Crystal; Case; Theory; Remark; IR band intensity per simulation cell (electric field along the surface normal) [km/mol]
dimerized Si(100)-(2×1) slab with one Si–NH2 and one Si–H bond per dimer (all Si–NH2 on the same side of the row); band of the twist of NH2 bonded to Hf and Si (one mode per cell) at the reacting site after the step N-H* + HfCl4 → N-HfCl3* + HCl, A_cell = 1.2 nm²; r2SCAN+rVV10; "not checked against measurements; this method's intensities are noisy on Si and Ge, and weak ones by twofold or more; the product may have lower forms"; 0.1